We ran LAK on r2SCAN geometries on an O atom (bonded to 2 In and 1 Zn; 3.17 Å from the defect) at an O vacancy (charge 0; the missing O was bonded to 1 In, 1 Ga and 1 Zn; nearest metals Zn at 1.6 Å, Ga at 1.9 Å, In at 1.9 Å, Ga at 2.6 Å and Ga at 3.0 Å) in amorphous InGaZnO4 (remark: such values missed their lab check; a learned potential made the glass) and found that its quadrupole coupling C_Q of ¹⁷O is 5.31 MHz.